Computed values

Q: What does DFT-r2SCAN give for an O atom (bonded to 1 In, 2 Ga and 1 Zn; 3.54 Å from the defect) at interstitial H (charge -1; as H on metal; nearest metals Ga at 1.6 Å, In at 2.7 Å, Ga at 2.7 Å, Ga at 2.9 Å and Zn at 2.9 Å) in amorphous InGaZnO₄ with a low mass density of 5.24 g cm⁻³ (remark: not checked against measurements; a learned potential made the glass; usually not the lowest form at this charge; without the cell's charged background, about 0.2 eV higher per unit of positive charge; with the core hole its sign may differ)?
A: The initial-state O 1s binding-energy shift (relative to its element's mean in the defect-free film) is 0.29 eV and the initial-state O 1s binding-energy shift (relative to the same atom without the defect) is -0.26 eV.